| Crystal | Space group | System | Functional | Remark | ΔE_sub [eV] |
|---|---|---|---|---|---|
| Li3NbO4 | I-43m, #217 | substitutional hafnium impurity at the niobium site (Hf(Nb)), on 1 of 4 sublattice sites | DFT-r2SCAN | doubtful | 1.30 |
| Mg2Si | Pnma, #62 | substitutional arsenic impurity at the silicon site (As(Si)), on 1 of 16 sublattice sites | r²SCAN+SOC | doubtful: it includes the strain energy of another functional's geometry | -1.52 |